HSE06 + spin-orbit coupling predicts that holes in ZrCoP in Pnma, #62 has a Seebeck coefficient at 600 K (doping 1e+18 per cm³) of -25 μV/K, a Seebeck coefficient at 600 K (doping 1e+19 per cm³) of -24 μV/K, a Seebeck coefficient at 600 K (doping 1e+20 per cm³) of -16 μV/K and a Seebeck coefficient at 600 K (doping 1e+21 per cm³) of 53 μV/K.
r2SCAN + spin-orbit coupling predicts that electrons in SrMgSi in Pnma (remark: The undoped crystal's own electrons and holes change the coefficient by 10 μV/K or more up to 10¹⁸ per cm³ at 300 K, up to 10¹⁹ at 600 K and up to 10²⁰ at 900 K, and the second set's often at heavier doping and lower temperature too. Those values hang on the gap, and on giving electrons and holes the same relaxation time. r2SCAN usually makes a gap too narrow. HSE06 gives these bands a gap of 0.35 eV) has a Seebeck coefficient at 600 K (doping 1e+18 per cm³) of -113 μV/K, a Seebeck coefficient at 600 K (doping 1e+19 per cm³) of -261 μV/K, a Seebeck coefficient at 600 K (doping 1e+20 per cm³) of -181 μV/K and a Seebeck coefficient at 600 K (doping 1e+21 per cm³) of -98 μV/K.
HSE06 hybrid DFT gives mobile electrons in KDyS2 in R-3m, #166 a Seebeck coefficient at 600 K (doping 1e+18 per cm³) of -622 μV/K, a Seebeck coefficient at 600 K (doping 1e+19 per cm³) of -424 μV/K, a Seebeck coefficient at 600 K (doping 1e+20 per cm³) of -232 μV/K and a Seebeck coefficient at 600 K (doping 1e+21 per cm³) of -81 μV/K.
HSE06 + spin-orbit coupling gives holes in RbPbPS4 in P2_12_12_1, #19 a Seebeck coefficient at 600 K (doping 1e+18 per cm³) of 754 μV/K, a Seebeck coefficient at 600 K (doping 1e+19 per cm³) of 556 μV/K, a Seebeck coefficient at 600 K (doping 1e+20 per cm³) of 358 μV/K and a Seebeck coefficient at 600 K (doping 1e+21 per cm³) of 160 μV/K.